DFT (r2SCAN) gives wollastonite-type calcium metagermanate a lattice thermal conductivity along a at 300 K by the Boltzmann equation in r2SCAN of 2.93 W/(m K), a lattice thermal conductivity along b at 300 K by the Boltzmann equation in r2SCAN of 2.76 W/(m K), a lattice thermal conductivity along c at 300 K by the Boltzmann equation in r2SCAN of 2.36 W/(m K), a free path beyond which half of the heat is carried at 300 K by the Boltzmann equation in r2SCAN of 41.5 nm, a mean lattice thermal conductivity with one isotope of each element at 300 K by the Boltzmann equation in r2SCAN of 2.71 W/(m K) and a share of the heat-carrying phonons' scattering that is by four-phonon collisions at 300 K by the Boltzmann equation in r2SCAN of 16.0 %.